With AM05, we obtain for SnAg4In3 (space group P-6m2, hexagonal) (remark: doubtful: it includes the strain energy of another functional's geometry) a formation energy per atom of 0.1 eV atom⁻¹.
With r2SCAN+D3(BJ), we obtain for Ca2AlO4 (space group I4/mmm) a formation energy per atom of -3.0 eV atom⁻¹.
With r2SCAN, we obtain for LaCuPb (space group P63mc) a formation energy per atom of -0.5 eV atom⁻¹.
With r2SCAN+D3(BJ), we obtain for YHOSe (space group P21/m) a formation energy per atom of -2.2 eV atom⁻¹.
With MACE-MPA-0 (machine-learned potential), we obtain for CaZnO2 (space group Cmcm, orthorhombic) a formation energy per atom of -2.3 eV atom⁻¹.
With r2SCAN, we obtain for KLa2FeO6 (space group R-3, rhombohedral) a formation energy per atom of -2.5 eV atom⁻¹.
With WC, we obtain for Li3Ga (space group Fm-3m, cubic) a formation energy per atom of -0.2 eV atom⁻¹.
With HSE06, we obtain for W2SiGe (space group Pmmm, orthorhombic) a formation energy per atom of 0.4 eV atom⁻¹.
With PBEsol, we obtain for MgBeZn2Te4 (space group R3m, rhombohedral) a formation energy per atom of -0.5 eV atom⁻¹.
Calculations on AuAlS2 (space group I-42d, tetragonal) with PET-OMAD-S (machine-learned potential) yield a formation energy per atom of -0.6 eV atom⁻¹.
Calculations on ScNi4Ag (space group F-43m, cubic) with OFR2 yield a formation energy per atom of -0.3 eV atom⁻¹.
With r2SCAN, we obtain for LaPtCu4 (space group P-6m2, hexagonal) a formation energy per atom of -0.4 eV atom⁻¹.